Simulation summary

SZn (P3m1, no. 156) / DFT (r2SCAN) / largest longitudinal e: 0.16 C/m² / largest longitudinal d: 1.6 pC/N / largest shear d: 2.7 pC/N / size of hydrostatic d: 0.1 pC/N / largest longitudinal g: 21.2 mV m/N / largest thickness coupling k2: 0.2 %
LaAgP2Se6 (P-31c) / r2SCAN+rVV10 (remark: has imaginary modes; without LO-TO splitting) / highest zone-center phonon: 456 cm⁻¹
YMgAlS4 (Imma) / DFT (r2SCAN) / rms displacement along one axis at 0 K (Y): 0.041 Å / rms displacement along one axis at 0 K (Mg): 0.062 Å / rms displacement along one axis at 0 K (Al): 0.051 Å / rms displacement along one axis at 0 K (S): 0.052 Å
La2Ti2O5S2 (I4/mmm), electrons / r2SCAN + spin-orbit coupling (remark: The undoped crystal's own electrons and holes change the coefficient by 10 μV/K or more up to 10¹⁸ per cm³ at 900 K, and the second set's often at heavier doping and lower temperature too. Those values hang on the gap, and on giving electrons and holes the same relaxation time. r2SCAN usually makes a gap too narrow. HSE06 gives these bands a gap of 1.98 eV) / Seebeck coefficient at 600 K (doping 1e+18 per cm³): -635 μV/K / Seebeck coefficient at 600 K (doping 1e+19 per cm³): -437 μV/K / Seebeck coefficient at 600 K (doping 1e+20 per cm³): -240 μV/K / Seebeck coefficient at 600 K (doping 1e+21 per cm³): -62 μV/K